We ran HSE06 on a Si dangling bond (backed by two Si and one Ge, a model of the Pb1 centre) near the interface of SiO2 layer on Si0.5Ge0.5(001) strained to match silicon in-plane (1.0 Å into the Si0.5Ge0.5 from interface 1, total charge -1, reaction: Si-H → bare Si + H in a nearby bond) (remark: one path at one site in one model; the bonds that change differ from those named; this method missed its lab check) and found that its energy of the transition state relative to the neutral passivated site alone and an electron at the conduction edge of Si0.5Ge0.5 is 2.38 eV and its energy of the final state relative to the neutral passivated site alone and an electron at the conduction edge of Si0.5Ge0.5 is 2.07 eV.